Crystal; System; Method; Remark; Core-level Si 2p3/2 binding-energy shift (relative to Si bonded to 2 H and 2 N in gaseous SiH2(NHtBu)2) [eV]
(101)-oriented α-cristobalite SiO2 with a single-silanol surface concentration of 4.9 × 10¹⁴ cm⁻²; "Si atom (in a molecule with no bond to the surface; bonded to 2 H and 2 N) of intact adsorbed SiH2(NHtBu)2, 0.61 nm⁻² coverage"; HSE06 ΔSCF on r2SCAN+rVV10 geometries; not checked against measurements; 0.59